Task: estimate the r²SCAN result for Ga2PAs (space group Cm) (+3% biaxial strain in the (010) plane) (remark: doubtful).
Answer: average high-frequency dielectric constant 10.97 and isotropically averaged refractive index n(λ → ∞) 3.312

Q: What does MACE-MPA-0 (machine-learned potential) give for Mg4AuCu2Ga (space group R-3m) (remark: without LO-TO splitting)?
A: The highest optical phonon frequency at Γ is 243 cm^-1.

Q: What does SevenNet-0 (machine-learned potential) give for SrLaBiZrO6 (space group R3)?
A: The cell volume per atom is 16.5 A^3/atom.

Q: What does r2SCAN+D3(BJ) give for C7H9NO2Se (space group P1) (in the C7H9NO2S lattice)?
A: The calculated E_gap is 4.33 eV.

Q: What does GGA-PBEsol give for V4CrS4 (space group I4/m)?
A: The formation energy from the elements is -0.97 eV/atom.

Q: What does GGA-PBEsol give for MnNi2Al3 (space group P4/mmm)?
A: The magnetic moment is 0.00 Bohr magnetons per atom.

Q: What does BLYP give for Ca2Au5Al2 (space group P4/mmm) ((100) biaxial strain, ε = +1%)?
A: The strain energy per atom is 0.186 meV per atom and the mean in-plane stress (negative in compression) is 0.409 GPa.

Task: estimate the r²SCAN result for Ag2ZnSnS3Te (space group Cm) (Cm order with 67% unlike pairs).
Answer: mass per unit volume 5.190 g/cm3, ⟨dNN⟩ 2.456 Å, cell length a 20.55 Å, b 7.870 Å, c 7.415 Å and lattice angle β of the conventional cell 93.61 deg

Task: estimate the SOGGA result for Ga4Al3As7 (space group R3).
Answer: CBM effective mass 0.07 mₑ

Q: What does HISS give for Cr3Au5 (space group Cmmm) (at 6 GPa) (remark: not the ground state)?
A: The electronic density of states near the Fermi level (within about 0.2 eV) is 0.239 states/eV per atom, the electron spin polarization in an energy window around EF is -4.60 % and the largest atomic spin magnetic moment is 4.152 μ_B.

Q: What does r²SCAN give for V2TiSi2C5 (space group P3m1) (in the W2TiSi2C5 lattice)?
A: The ⟨dNN⟩ is 1.945 Å and the average V-site bond length (4 nearest neighbors) is 1.996 Å.

Q: What does GGA-PBEsol give for In2Ga2P3Sb (space group Cm) ((010) biaxial strain, ε = +1.5%)?
A: The cell volume per atom is 25.3 A^3/atom.

Task: estimate the r²SCAN result for In2GaAl2N5 (space group I-4m2).
Answer: CBM effective mass 0.19 mₑ

Q: What does BEEF-vdW give for HfTi2Mo2N5 (space group R-3m)?
A: The electronic density of states near the Fermi level (within about 0.2 eV) is 0.543 states/eV per atom.

Q: What does rVV10 give for PtTa2Te5Se (space group Cm)?
A: The cell volume per atom is 27.7 A^3/atom.

Task: estimate the GGA-PBEsol result for Hf2NbGa (space group Cmcm).
Answer: lowest q = 0 optical phonon frequency ν_opt (minus sign if imaginary) 80.22 cm^-1